Computed values

According to PBEsol, SnS (Pnma, No. 62) (-2% [001] uniaxial strain) has a strain energy of 0.902 meV per atom and an applied uniaxial stress (σ > 0 for tension) of -0.573 GPa.